First-principles data

Compound  Space group  System  Method  Result
isokite (CaMgPO4F)  -  under +2.25% shear between [100] and [010]  MACE-MPA-0 (machine-learned potential)  elastic strain energy 0.117 meV per atom; shear component of the stress tensor 0.790 GPa
rhombohedral Al2CO  R-3m  biaxially strained by +3% in the (11-20) plane  DFT-PBEsol  elastic strain energy 21.86 meV per atom; mean biaxial stress (tension positive) 11.00 GPa
rhombohedral ZnSiN2  R-3m  +1% [11-20] uniaxial strain  DFT (r2SCAN)  elastic strain energy 1.238 meV per atom; uniaxial stress σ (positive in tension) 4.713 GPa
trigonal MgCd3SeTe3  P3m1  +1.5% strain along the [11-20] axis, no transverse cell relaxation  DFT (r2SCAN)  elastic strain energy 1.412 meV per atom; uniaxial stress σ (positive in tension) 0.892 GPa
monoclinic SnGe3SeTe3  Pm  biaxially strained by -0.5% in the (001) plane  rVV10  elastic strain energy 0.315 meV per atom; mean biaxial stress (tension positive) -0.341 GPa
rhombohedral In2Ga3As4Sb  R3m  biaxially strained by +2% in the (0001) plane  hybrid DFT (HSE06)  elastic strain energy 8.096 meV per atom; mean biaxial stress (tension positive) 2.384 GPa
L10 VPt  -  -1% [001] uniaxial strain  PET-OMat-S (machine-learned potential)  elastic strain energy 1.287 meV per atom; uniaxial stress σ (positive in tension) -2.858 GPa
monoclinic Na2Li2SnO4  C2/m  +3% strain along the [100] axis, no transverse cell relaxation  SevenNet-0 (machine-learned potential)  elastic strain energy 4.092 meV per atom; uniaxial stress σ (positive in tension) 3.399 GPa
Cu2SnS3  Imm2  -1% biaxial strain in the (001) plane  HISS  elastic strain energy 1.117 meV per atom; mean biaxial stress (tension positive) -0.886 GPa
orthorhombic Ga5P4Sb  Imm2  biaxially strained by +0.5% in the (100) plane  PBEsol+D3  elastic strain energy 0.558 meV per atom; mean biaxial stress (tension positive) 0.840 GPa
tetragonal ZrNbSb  I4/mmm  biaxially strained by -2% in the (100) plane  PET-MAD-S 1.6 (machine-learned potential)  elastic strain energy 3.881 meV per atom; mean biaxial stress (tension positive) -1.391 GPa
rhombohedral Pb3MgSe2Te2  R3m  +2% equibiaxial strain in (10-10), other strain components zero  DFT-PBEsol  elastic strain energy 7.790 meV per atom; mean biaxial stress (tension positive) 2.038 GPa